Computed values

Q: What does r²SCAN+rVV10 give for a surface Hf atom (bonded to 6 O, and to F of the adsorbate; 1.2 Å below the adsorbate-free surface's top heavy atom) beside intact adsorbed SF6 on pristine (-111) facet of m-HfO2 (at a coverage of 0.76/nm²)?
A: The d_min(Hf–O) is 2.01 Å, the longest Hf–O bond is 2.23 Å and the Hf–F(ads) bond length is 2.63 Å.